Formula & Functional & Titanium-oxygen distance in the activated complex (bond being broken) [Å] & Magnitude of the imaginary vibrational wavenumber at the saddle point, slab kept rigid [1/cm] & net atomic Bader charges summed over the adsorbate in the transition state [e] & Zero-point energy correction to the forward activation energy [eV] \\
\hline
reaction Ti(CH3CH(CH3)O)3(CH3C(CH3)O)* → Ti(CH3CH(CH3)O)3* + CH3C(CH3)O* on N/Ti-terminated TiN(100) & rev-vdW-DF2 & 3.95 & 30 & -0.51 & -0.07 \\